Calculated properties

α-cristobalite SiO₂(101) with a single-silanol surface concentration of 4.9 × 10¹⁴ cm⁻², reaction O-H* + B(OiPr)3 → O-B(OiPr)2* + iPrOH (first ligand exchange), slab area 1.63 nm² per cell; RPBE//r2SCAN+rVV10 (remark: not checked against measurements); adsorption energy prior to reaction (negative values indicate binding) 0.40 eV; ΔE_rxn (separated reactants → separated products) 0.09 eV; pre-desorption reaction energy E_rxn (vs. separated reactants) 0.05 eV; desorption energy E_des of the gaseous product 0.04 eV
Si(100)-(2×1) fully terminated by H–Si–Si–OH dimers, all oriented the same way along the row, reaction O-H* + Ti(NMe2)4 → O-Ti(NMe2)3* + HNMe2 (first ligand exchange), slab area 1.18 nm² per cell; HSE06-D3(BJ)//r2SCAN+rVV10 (remark: not checked against measurements); adsorption energy prior to reaction (negative values indicate binding) -0.94 eV; ΔE_rxn (separated reactants → separated products) -1.54 eV; energy of the separated products relative to the separated reactants for the best site identified -1.65 eV; pre-desorption reaction energy E_rxn (vs. separated reactants) -2.03 eV; desorption energy E_des of the gaseous product 0.49 eV
clean (111) surface of Au, reaction H2 → H* + H* (dissociative adsorption), periodic surface cell, 1.16 nm²; r2SCAN+rVV10 (remark: not checked against measurements); adsorption energy prior to reaction, negative for binding -0.05 eV; reaction energy relative to the separated reactants 0.15 eV
NH₂/H-terminated GaN(10-10) (one NH₂ per surface Ga, one H per surface N), reaction N-H* + AlMe3 → N-AlMe2* + CH4 (first ligand exchange), slab area 0.99 nm² per cell; r2SCAN+rVV10 (remark: not checked against measurements); adsorption energy prior to reaction (negative values indicate binding) -1.60 eV; ΔE_rxn (separated reactants → separated products) -2.13 eV; energy of the separated products relative to the separated reactants for the best site identified -2.60 eV; pre-desorption reaction energy E_rxn (vs. separated reactants) -2.31 eV; desorption energy E_des of the gaseous product 0.18 eV
clean (001) surface of GaAs in the c(4×4)β structure, reaction NH3(g) → NH2* + H* (dissociative adsorption) at the two atoms of one dimer (bare As and bare As), central dimer of the block, 1.28 nm² surface cell; rev-vdW-DF2//r2SCAN+rVV10 (remark: not checked against measurements); adsorption energy prior to reaction, negative for binding -0.25 eV
clean (111) surface of Rh, reaction RuCp2 → Ru(C5H5)* + C5H5* (dissociative adsorption), periodic surface cell, 0.99 nm²; r2SCAN+rVV10 (remark: not checked against measurements; r2SCAN+rVV10's magnetism here may be an artefact); adsorption energy prior to reaction, negative for binding -1.25 eV
Ge(111) with one F on each top Ge atom, etch step (*Ge)2GeF2 + HCl(g) → (*Ge)GeClF2 + *GeH (HCl breaking the Ge-Ge back bond; once the site has reacted with 1 F2), 1.25 nm^2 surface supercell; r2SCAN+rVV10 (remark: not checked against measurements; an adsorbed atom starts beneath the surface); pre-reaction adsorption energy, negative for a bound state -0.26 eV; reaction energy from the separated reactants to the product, at the best site found -0.14 eV
bare MgO(100), etch step SOCl2(g) → Cl (on 1 Mg) + SOCl (on 2 Mg and 1 O), with the surface's Mg-O parted (SOCl2 breaking its S-Cl bond), 1.41 nm² cell; HSE06-D3(BJ)//r2SCAN+rVV10 (remark: not checked against measurements); pre-reaction adsorption energy (negative = favorable) -0.91 eV; reaction energy from separated reactants to product -1.74 eV
AlN(10-10) with OH on every surface Al and H on every surface N, one per atom, reaction O-H* + Si2Cl6 → O-Si(SiCl3)Cl2* + HCl (first ligand exchange; SiCl3 = trichlorosilyl), periodic surface cell, 0.93 nm²; HSE06-D3(BJ)//r2SCAN+rVV10 (remark: not checked against measurements); adsorption energy prior to reaction, negative for binding -0.82 eV; ΔE_rxn from the separated reactants to the separated products -0.99 eV; ΔE_rxn from the separated reactants to the separated products, at the most favourable site found -1.12 eV; pre-desorption reaction energy, from separated reactants to adsorbed products -1.16 eV; E_des of the gaseous product 0.16 eV
GaF₃(01-12) (5-fold-coordinated site), ligand transfer F* + SiCl4 → Cl* + SiFCl3, which hands Cl to a top Ga atom (originally bonded to 5 F; already with 2 Cl in place of as many F), 2.01 nm^2 surface supercell; HSE06-D3(BJ)//r2SCAN+rVV10 (remark: not checked against measurements); pre-reaction adsorption energy, negative for a bound state -0.65 eV
β-Si3N4(0001) with 6.0 NH2 and 6.0 NH per nm², reaction N-H* + AlH3(NMe3) → N-AlH2(NMe3)* + H2 (first ligand exchange), 1.50 nm² cell; HSE06-D3(BJ)//r2SCAN+rVV10 (remark: not checked against measurements); adsorption energy prior to reaction (negative values indicate binding) -0.90 eV; ΔE_rxn (separated reactants → separated products) -1.10 eV; pre-desorption reaction energy E_rxn (vs. separated reactants) -1.17 eV; desorption energy E_des of the gaseous product 0.07 eV
bare monoclinic HfO2(-111), reaction MgCp2 → Mg(C5H5)* + C5H5* (dissociative adsorption), 1.31 nm² cell; r2SCAN+rVV10 (remark: not checked against measurements); adsorption energy prior to reaction (negative values indicate binding) -1.08 eV; reaction energy relative to the separated reactants -2.07 eV; reaction energy from the separated reactants to the product, at the best site found -2.30 eV
dimerized Si₀.₅Ge₀.₅(100)-2×1 with one H adsorbed at each end of every dimer, reaction Si-H* + Si2Cl6 → Si-Si(SiCl3)Cl2* + HCl (ligand exchange on a hydrogen-ended surface; SiCl3 = trichlorosilyl), periodic surface cell, 1.22 nm²; r2SCAN+rVV10 (remark: not checked against measurements; one random arrangement of the alloy); adsorption energy prior to reaction, negative for binding -0.49 eV; ΔE_rxn from the separated reactants to the separated products 0.36 eV; ΔE_rxn from the separated reactants to the separated products, at the most favourable site found 0.28 eV; pre-desorption reaction energy, from separated reactants to adsorbed products 0.32 eV; E_des of the gaseous product 0.04 eV
clean monoclinic ZrO₂(-111) surface, ligand transfer O* + BF3 → O-BF2* + F*, which hands F to a top Zr atom (originally bonded to 6 O), 1.33 nm^2 surface supercell; r2SCAN+rVV10 (remark: not checked against measurements); pre-reaction adsorption energy, negative for a bound state -2.48 eV
hydrogen-terminated diamond (001) (2×1) surface, reaction NH2(g) + H* → NH3(g) (abstraction by a radical) at a surface C atom, periodic surface cell, 1.01 nm²; r2SCAN+rVV10 (remark: not checked against measurements); adsorption energy prior to reaction, negative for binding -0.16 eV; ΔE_rxn from the separated reactants to the separated products -0.24 eV; pre-desorption reaction energy, from separated reactants to adsorbed products -0.47 eV; E_des of the gaseous product 0.24 eV
hydroxylated wurtzite ZnO(10-10) with 3.0 terminal OH, 3.0 bridging OH and 3.0 H₂O per nm², reaction O-H* + SiH2Cl2 → O-SiH2Cl* + HCl (first ligand exchange), periodic surface cell, 1.34 nm²; r2SCAN+rVV10 (remark: not checked against measurements); adsorption energy prior to reaction, negative for binding -1.10 eV; ΔE_rxn from the separated reactants to the separated products -0.41 eV; ΔE_rxn from the separated reactants to the separated products, at the most favourable site found -0.47 eV; pre-desorption reaction energy, from separated reactants to adsorbed products -0.70 eV; E_des of the gaseous product 0.29 eV